{"compound": "BPSG (Si28B6P4O75 model, Si:B:P = 14:3:2)", "system": "reaction P-O + CH3OH → P-OCH3 + H-O of one molecule with one P-O bond, at one 1.57 Å bond picked as typical, with the attacked P bonded to 4 O, and the leaving O to 1 P and 1 Si at an angle of 123° to the bond, with the molecule beside it, before it reacts", "method": "r2SCAN+rVV10", "remark": "the glass is a bond-switching model", "r(P_attacked–O_leaving) [Å]": 1.56, "separation between the P under attack and the incoming molecule's O [Å]": 3.75, "separation between the incoming molecule's O and the transferred H [Å]": 0.98, "d(O_leaving–H_transferred) [Å]": 3.51}